When the (21-31) La6ZrO12 surface in R-3, No. 148 is calculated with r²SCAN, the specific surface energy is 0.61 J/m².